Simulation summary

## isolated Sn atom on defective free-standing ML 1T-HfS2 (one V_S, upper S sublayer)
r2SCAN+rVV10 results
remark: not checked against measurements; assumes that the spin changes freely
E_b(top→bottom) through the sheet, referenced to the landing site: 3.95 eV
through-sheet diffusion barrier from below, starting at the landing site: 2.59 eV

## Rh adatom on free-standing single-layer 1H-MoS2 under 4% biaxial tensile strain, with one S vacancy in the top face and one in the bottom face as close as possible
HSE06+rVV10 on r2SCAN+rVV10 geometries results
remark: not checked against measurements; may not be converged; leaving the opening costs more
trans-sheet penetration energy barrier measured from the as-landed position: 0.22 eV
cross-layer diffusion barrier from the global-minimum site: 0.54 eV

## one vanadium atom on a suspended hexagonal BN single layer with one boron monovacancy
HSE06+rVV10 on r2SCAN+rVV10 geometries results
remark: not checked against measurements; leaving the opening costs more
trans-sheet penetration energy barrier measured from the as-landed position: 1.20 eV

## one V atom on free-standing pristine monolayer 1H-TaS2
r2SCAN+rVV10 on rev-vdW-DF2 geometries results
remark: not checked against measurements; noisy, as this method makes the sheet falsely magnetic
trans-sheet penetration energy barrier measured from the as-landed position: 3.23 eV

## one Ni atom on free-standing graphene with a single C vacancy, at 4% biaxial tension
HSE06+rVV10 on r2SCAN+rVV10 geometries results
remark: not checked against measurements; leaving the opening costs more
trans-sheet penetration energy barrier measured from the as-landed position: 1.15 eV

## Y on pristine free-standing 1L h-BN (single atom)
RPBE on r2SCAN+rVV10 geometries results
remark: not checked against measurements
trans-sheet penetration energy barrier measured from the as-landed position: 5.42 eV

## one W atom on free-standing monolayer 1H-MoS2 with Nb in place of one Mo
r2SCAN+rVV10 results
remark: not checked against measurements; the path crosses beside the opening; a trap on the path costs more to leave; assumes that the spin changes freely
trans-sheet penetration energy barrier measured from the as-landed position: 1.63 eV

## single Ga atom on S-deficient freestanding monolayer 1H-WS2, one S atom removed from the top surface
HSE06+rVV10 on r2SCAN+rVV10 geometries results
remark: not checked against measurements
E_b(top→bottom) through the sheet, referenced to the landing site: 5.75 eV
through-sheet diffusion barrier from below, starting at the landing site: 5.16 eV

## one manganese atom on free-standing monolayer 1H-MoSe2 with a vacancy of one molybdenum and all its six selenium neighbours
r2SCAN+rVV10 results
remark: not checked against measurements; the empty opening is metastable; a trap on the path costs more to leave; leaving the opening costs more
trans-sheet penetration energy barrier measured from the as-landed position: 0.18 eV

## lone Pb atom on a free-standing graphene membrane with a 21.8° tilt grain boundary consisting of pentagons and heptagons
rev-vdW-DF2 on r2SCAN+rVV10 geometries results
remark: not checked against measurements; assumes that the spin changes freely
trans-sheet penetration energy barrier measured from the as-landed position: 9.37 eV

## isolated Al atom on suspended defect-free single-layer 2H-WSe2, strained 6% biaxially in tension
r2SCAN+rVV10 results
remark: not checked against measurements; a trap on the path costs more to leave
trans-sheet penetration energy barrier measured from the as-landed position: 1.23 eV

## single H atom interacting with a perfect free-standing graphene monolayer
r2SCAN+rVV10 results
remark: r2SCAN+rVV10 missed the one such barrier measured; the atom probably desorbs more easily than it passes
energy barrier from its landing spot through the sheet to the opposite side: 4.22 eV